DFT results

We ran DFT-r2SCAN on CuSe2 [Pa-3] and found that its field gradient Vzz (Cu) is 0.54 ×10²¹ V/m², its field gradient's asymmetry (Cu) is 0.00, its quadrupole coupling size (Cu) is 2.87 MHz, its highest NQR line (Cu) is 1.43 MHz, its field gradient Vzz (Se) is 37.7 ×10²¹ V/m² and its field gradient's asymmetry (Se) is 0.00.
When CuAuAl [Ama2] is calculated with DFT-r2SCAN, the permittivity at 633 nm (ε1) is -9.2 and the permittivity at 633 nm (ε2) is 17.
When Ba3Mn2V4O14F2 [C2/m, monoclinic] is calculated with r2SCAN+U, the elastic constant (C44) is 24.5 GPa, the elastic constant (C55) is 39.6 GPa, the elastic constant (C66) is 30.3 GPa, the elastic constant (C15) is -9.1 GPa, the elastic constant (C25) is -15.3 GPa and the elastic constant (C35) is -2.2 GPa.
When Sr3AsP [P2_1/c, monoclinic] is calculated with r2SCAN+rVV10, the mean electron mass is 0.26 m_e.
We ran r2SCAN+U on Ba4CoTaO8 [Cmmm] and found that its bulk over shear modulus is 2.05, its longitudinal sound speed is 4.93 km/s, its transverse sound speed is 2.68 km/s, its mean sound speed is 2.99 km/s, its Debye temperature is 354 K and its minimum lattice thermal conductivity is 0.91 W/(m K).
When Pd3AuBi8 [R-3] is calculated with r2SCAN+rVV10, the reflectance (450 nm) is 68 %, the reflectance (550 nm) is 69 %, the reflectance (633 nm) is 67 % and the reflectance (650 nm) is 67 %.
We ran DFT-r2SCAN on Ti2Ta3Ge3 [P6_3/mcm, hexagonal] and found that its resistivity times mean free path along worst axis is 25.3 ×10⁻¹⁶ Ω m².
We ran DFT-r2SCAN on Hf3Zr4P8 [C2/m, monoclinic] and found that its energy of formation is -1.4 eV/atom.
We ran r2SCAN+rVV10 on europium-151 Mössbauer spectra of RbEuGeS4 [P2_1, monoclinic] and found that its isomer shift against EuF3 (Eu) is -3.1 mm/s.
When Sc6Ga2CO [P4/mmm, tetragonal] is calculated with DFT-r2SCAN, the bulk modulus is 109 GPa.
When C9H18N4O5 [P2_1, monoclinic] is calculated with r2SCAN+rVV10 shifted to the HSE06 gap, the refractive index at 589 nm (at 40° from a) is 1.60, the refractive index at 589 nm (at 40° from c) is 1.67 and the refractive index at 589 nm (along b) is 1.69.
When Pa(HPO3)2 [P-3m1, trigonal] is calculated with r2SCAN+rVV10 shifted to the HSE06 gap, the refractive index at 589 nm (across c) is 1.68 and the refractive index at 589 nm (along c) is 1.63.
We ran r2SCAN+U on PbIn2CrF8 [P-1, triclinic] and found that its mean electron mass is 0.77 m_e.
We ran DFT-r2SCAN on SrInSn4 [F-43m] and found that its unscreened plasma energy of free electrons is 4.34 eV, its lowest plasmon is 12.31 eV, its plasmonic quality −ε1/ε2 at 633 nm is 0.97, its sunlight absorbed by an opaque piece is 21 %, its daylight through a 10 nm film is 18 % and its mean interband ε2 from 800 to 2500 nm is 90.
We ran DFT-r2SCAN on Y2FeCo3 [P6_3/mmc, hexagonal] and found that its mean Bader basin volume (Y) is 14.8 Å³, its mean Bader basin volume (Fe) is 15.8 Å³ and its mean Bader basin volume (Co) is 16.8 Å³.
When YGe2 [Cmmm, orthorhombic] is calculated with DFT-r2SCAN, the volume is 21 Å³/atom.